Calculated properties

diamond cubic Si [Fd-3m], S on Si's site next to interstitial C, charge +1, spin 1/2, about Cs symmetry, nucleus: Si with 4 Si at 2.35 to 2.36 Å, 3.37 Å from the atom with the most spin, mean of 2 alike by DD-PBE0 on HSE06 geometries => Voronoi atomic spin population ρ 0.030 electrons
3C-carborundum, C vacancy defect, 3C polytype, charge +1, spin 1/2, about Cs symmetry, nucleus: Si with 4 C at 1.88 to 1.89 Å, 3.03 Å from the atom with the most spin, mean of 4 alike by PBEsol on HSE06 geometries (remark: not a gapped ground state in this method) => Voronoi atomic spin population ρ 0.008 electrons